Computed values

monoclinic ordered In0.75Ga0.25As [Pm] by DFT-PBE -> mean distance from the As site to its 4 nearest neighbours 2.635 Å
monoclinic AsAl2BN4 [Pm] by DFT-PBE -> mean distance from the As site to its 4 nearest neighbours 2.059 Å
monoclinic In6N5As [Cm] by DFT-r2SCAN -> mean distance from the As site to its 4 nearest neighbours 2.516 Å
monoclinic InGa2AlAs4 [Cm] by DFT-PBE -> mean distance from the As site to its 4 nearest neighbours 2.537 Å
In3GaAlAs5 [Cm] by DFT-PBE -> mean distance from the As site to its 4 nearest neighbours 2.603 Å
InGaAlAs3 [Cm] by DFT-PBEsol -> mean distance from the As site to its 4 nearest neighbours 2.514 Å